Computed values

Rb2CdZnF6 (Fm-3m, #225); HLE16; average electron effective mass: 0.58 m₀
ordered In0.25Al0.75P (Amm2, #38), on the lattice of GaAl3P4; DFT-PBEsol; average electron effective mass: 0.32 m₀
C16H14IN3S2 (P1, #1); r2SCAN+D3(BJ); average electron effective mass: 3.76 m₀
Cd3STe2 (Imm2, #44), -3% biaxial strain in the (001) plane, other dimensions held; WC; average electron effective mass: 0.08 m₀
indium orthotantalate (Cmcm, #63), -2.4% biaxial strain in the (001) plane; AM05; average electron effective mass: 0.60 m₀
YSc2Ga2N5 (R3m, #160); DFT-r2SCAN; average electron effective mass: 0.35 m₀
strontium gallate (Pnma, #62), on the lattice of CaGa2O4; DFT-PBEsol; average electron effective mass: 0.30 m₀
Mo4SeTe7 (Pm); rev-vdW-DF2 (remark: doubtful); average electron effective mass: 0.53 m₀
InAlWO6 (P-31c, #163); DFT-PBEsol; average electron effective mass: 0.96 m₀
Na2GaH5 (P4/mmm, #123); DFT-HSE06; average electron effective mass: 0.38 m₀
CsGaCdCl6 (P312, #149); DFT-HSE06; average electron effective mass: 0.63 m₀
Tl2PbBr4 (C2/m), -3.6% uniaxial strain along [100]; DFT-r2SCAN; average electron effective mass: 0.29 m₀